First-principles data

Task: estimate the DFT-HSE06 result for a C vacancy near the interface of SiO2 on 4H-SiC(1-100) (3.7 Å into the 4H-SiC from interface 1, at a site bonded to 4 Si) (remark: one site in one model; this method missed its lab check).
Answer: E(+1/0) − EV, with EV of amorphous SiO2 3.76 eV, trap level (+1/0) below EC of a-SiO2 3.71 eV, thermodynamic charge-state transition energy (0/-1) measured from the valence band top of 4H-SiC 2.73 eV, (0/-1) level below EC of 4H-SiC 0.40 eV, E(0/-1) − EV, with EV of amorphous SiO2 4.89 eV and trap level (0/-1) below EC of a-SiO2 2.59 eV